Simulation summary

With PBEsol ΔSCF on r2SCAN+rVV10 geometries, we obtain for a surface Si atom (bonded to 2 Si and 3 Ti, and to C of the adsorbate; level with the adsorbate-free surface's top heavy atom) beside intact adsorbed COS on clean C54-TiSi2(001) (areal coverage of 0.64 per square nanometer) (remark: its lab check passed, but had no case like this; the thin slab distorts; the surface is metastable, as it has a lower form; partly dissociated, with a bond stretched by over 18%) a Si 2p3/2 core-level binding energy relative to E_F (calibrated against one experimental peak) of 99.54 eV and a Si 2p3/2 CLS relative to the substrate component of 0.38 eV.
With HSE06 ΔSCF on r2SCAN+rVV10 geometries, we obtain for a Si atom (in SiH3; bonded to 3 H, and to N of the surface) of reacted Si2H6 (split into H5NSi (with NH2 from the slab, with no bond to the surface) and SiH3 (on Si)) on Si(100)-(2×1), with one NH2 and one H on each dimer, and every NH2 on the same side of the row (coverage 0.85 per nm²) (remark: its lab check passed, but had no case like this; other products may be lower) a binding energy E_b of the silicon 2p3/2 level with respect to the vacuum level of the surface without adsorbates (calibrated to one measured line) of 105.44 eV and a Si 2p3/2 CLS relative to the substrate component of 2.09 eV.